Simulation summary

PBEsol predicts that Ti4Pt3NiGe4 [R3m] has a Debye temperature from elastic constants of 351.5 K. r²SCAN gives PtNi₇ [No. 225] a density of states within about 0.2 eV of the Fermi energy of 1.086 states/eV per atom, a spin polarization ratio near the Fermi energy of -74.03 % and a highest spin moment of any atom of 0.882 μB. PBEsol0 gives Na₂SnGeCl₆ [No. 146] (-1% uniaxial strain along [1-100]) a calculated smallest valence-to-conduction band gap at the same k-point of 5.341 eV. PBEsol gives InGa3P3As [Amm2] (+1% uniaxial strain along [001], other dimensions held) (remark: without LO-TO splitting) a top zone-centre optical mode of 351 cm^-1.